tantalum nitride in P-62m, ruthenium on the nitrogen site (Ru_N); r²SCAN (remark: not checked against measurements; may not be converged with the cell's size); heat of solution of ruthenium (references: bulk Ru, N2) 7.93 eV
a-InGaO (In:Ga = 1:5), O atom (of a hydroxyl; neighbours Ga at 1.97 Å (which has 5 O), Ga at 2.09 Å (5 O), Ga at 2.25 Å (5 O); H at 0.964 Å; 0.96 Å from the defect) at interstitial H (charge -1; as a hydroxyl; nearest metals Ga at 2.6 Å, Ga at 2.6 Å, Ga at 2.8 Å, Ga at 2.8 Å and In at 3.0 Å); HSE06 ΔSCF on r2SCAN geometries (remark: a learned potential made the glass; the structure isn't a minimum in HSE06; metals trap two of the electrons, and in HSE06 such forms are almost never as stable as charge +1; includes a lasting rearrangement of the glass; without the cell's charged background, about 0.2 eV higher per unit of positive charge); XPS chemical shift ΔE_b of the O 1s level relative to its mean in the defect-free film 1.52 eV
hydroxyl-covered hexagonal La2O3(0001) bearing 10.0 OH groups per square nanometer, Ti atom (in C4H12N2Ti; bonded to 2 N, and to 2 O of the surface) of the adsorbed product of the step O-H* + O-Ti(NMe2)3* → (O)2Ti(NMe2)2* + HNMe2 (earlier: Ti(NMe2)4 binds at O-H and loses NMe2 as HNMe2), 0.83 nm⁻² coverage; r2SCAN ΔSCF on r2SCAN+rVV10 geometries (remark: not checked against measurements; one of several forms of this termination; the surface is metastable, as it has a lower form; the product may have lower forms; less sure for a transition metal in a compound); initial-state part of the Ti 2p3/2 shift (relative to Ti bonded to 4 N in gaseous Ti(NMe2)4) -0.51 eV
thermal Ni ALD on Ni(111) using Ni(Me-amd)2 followed by CH3CH(CH3)OH, doses: 10 Pa for 2 s then 100 Pa for 10 s, with 5 s purges, Me-amd: N,N'-dimethylacetamidinate; a mean-field microkinetic model on RPBE//rev-vdW-DF2 (worse than guessing on published processes) (remark: this model missed its lab check; the model has no sink for the precursor's carbon, so any that stays limits growth; no growth of Ni; that may be false, as this functional puts deposition too far uphill); net Ni GPC at 100 °C 0.00 atoms/nm²; net Ni GPC at 200 °C 0.00 atoms/nm²; net Ni GPC at 300 °C 0.00 atoms/nm²; net Ni GPC at 400 °C 0.00 atoms/nm²
atomic P adsorbate on the Nb(110) slab, most favorable site, 1.6 P atoms nm⁻²; rev-vdW-DF2; vibrational wavenumber of P in the frozen host (lowest of its three modes) 132 1/cm; middle of the three vibrational frequencies of P (host atoms fixed) 267 1/cm; frequency ν of the stiffest of the three localized P modes with the host held fixed 299 1/cm
wurtzite indium nitride, N vacancy, defect charge +1, conc. 1E20 cm-3, w/o free-carrier scattering, directional avg.; HSE06 (partly with r2SCAN force constants) + T-matrix and Boltzmann transport (remark: the same calculation in r2SCAN missed its lab check on dopants that give free carriers; the defect's scattering is probably a little low; a lower structure may have been missed; this charge state may not be the stable one); κ_ph at T = 200 K 60.3 W/(m K); κ_ph at T = 400 K 36.0 W/(m K); κ_ph at T = 600 K 26.5 W/(m K)
reaction CH3OH* → CH2OH* + H* on Si-terminated ZrSi2(021) (axes c < a < b); harmonic transition-state theory on rev-vdW-DF2 (remark: this method missed its lab check on barriers); log10 of the forward rate coefficient in s⁻¹ at 200 °C -1.5; log10 of the forward rate coefficient in s⁻¹ at 300 °C 0.8; log10 of the forward rate coefficient in s⁻¹ at 400 °C 2.5; lg(k_rev/s⁻¹) at 300 °C, site-normalised, unit coverages -5.1; log₁₀ of the surface reaction probability per collision from the gas phase at 300 °C -9.2
SiH4(a) → SiH3(a) + H(a) on the Mo(110) surface with a preadsorbed iodine density of 6.2 atoms/nm², A = 1.12 nm²; harmonic transition-state theory on rev-vdW-DF2 (remark: this method missed its lab check on clean surfaces' barriers; an adsorbed state may be short-lived; the saddle is mainly another motion than the bond's breaking); lg(k_rev/s⁻¹) at 300 °C, site-normalised, unit coverages 2.1
vacant O site in amorphous Ga–Zn oxide (Ga:Zn = 2:1), mean across sites; HSE06 (relaxed in HSE06) + transition-state theory with r2SCAN prefactors (remark: a learned potential made the glass; not checked against measurements; in r2SCAN it would probably ionise first at most sites; a larger cell would probably lower r2SCAN's barrier at some sites); log10(k/s⁻¹) for the lowest-barrier vacancy jump at 100 °C, q = 0 -11.1; log10(k/s⁻¹) for the lowest-barrier vacancy jump at 400 °C, q = 0 0.0
indium gallium zinc oxide in R3m, iron on the indium site (Fe_In), ordered supercell, q = 0, 5 unpaired spins, defect density 1e20 cm⁻³; PBEsol (partly with r2SCAN force constants) + T-matrix and Boltzmann transport (remark: the same calculation in r2SCAN missed its lab check; leaves out scattering by the defect's spin or reorientation; the real, disordered material conducts heat much less well); phonon thermal conductivity parallel to the c-axis at room temperature 16.1 W/(m K)
the reaction CCHCHCHCHC* → 2 CHCHC* on Si/Ti-terminated C54-TiSi2(131) (axes a < b < c); r2SCAN+rVV10//rev-vdW-DF2 (remark: the same calculation in rev-vdW-DF2 missed its lab check); activation barrier relative to the adsorbed reactant 1.18 eV
N,F-codoped polar orthorhombic ZrO2 (Pca2_1) with N on 1.56% and F on 1.56% of the anion sites, zero stress, Zr32O62NF supercell, homogeneous switching with the polar and spacer layers exchanging roles; LDA (remark: not checked against measurements); switching barrier E_b 53.1 meV per formula unit; ΔE(reversed − initial), same dopant site occupancy 27.4 meV per formula unit; P_sp (half the switching charge along c) 55.4 μC/cm2